First-principles data

face-centered cubic Sn was studied in r2SCAN, where its magnetic moment per atom equals 0.00 μB/atom.